DFT results

CaBC5 (space group Amm2, #38) | PBEsol, harmonic | lowest Γ-point optical phonon frequency (PBEsol, negative if imaginary) 144 cm^-1 | ω_max(Γ) (PBEsol, no NAC) 1397 cm^-1 | PBEsol frequency of the softest cell-doubling mode (negative values denote imaginary modes) -4 cm^-1 | PBEsol highest phonon frequency ω_max 1397 cm^-1
TlHS (space group P21/m, #11) | HSE06 | calculated smallest direct gap 2.22 eV | mass density 5.58 g/cm^3 | formation energy with respect to competing phases 21 meV atom⁻¹